Computed values

We ran DFT-PBEsol on the band of the Si-H stretch of SiH bonded to Ge and two Si (one mode per cell) at the reacting site after the step SiH2* → SiH* + H* (bridging neighbouring atoms of two dimers in one row (Si and Ge)) on (001)-oriented silicon (2×1 surface, bare apart from the active site) (cell area 2.4 nm²) (remark: not checked against measurements; the product may have lower forms; rough, from few k-points) and found that its IIR per cell (in-plane, x + y) is 270 km/mol.

When the band of the symmetric C-H stretch of CH2 bonded to C and N (the lower in wavenumber of 2 such; one mode per cell) at the reacting site after the step O-H* + Hf(NEtMe)4 → O-Hf(NEtMe)3* + HNEtMe on α-cristobalite SiO₂(101) surface with 4.9 single silanol groups per nm² (cell area 1.6 nm²) is calculated with rev-vdW-DF2 (remark: not checked against measurements; the product may have lower forms), the absolute IR intensity A per cell (E-field perpendicular to the surface) is 6.5 km/mol.

When the band of the wag of NH2 bonded to two Si (one mode per cell) at the reacting site before the step N-MoF5* + N2H4 → N-MoF4(NHNH2)* + HF (earlier: MoF6 binds at N-H and loses F as HF; one surface proton had also moved) on β-Si₃N₄(0001) functionalized with NH₂ at 6.0/nm² and NH at 6.0/nm² (cell area 1.5 nm²) is calculated with r2SCAN+rVV10 (remark: not checked against measurements), the absolute IR intensity A per cell (E-field perpendicular to the surface) is 15 km/mol.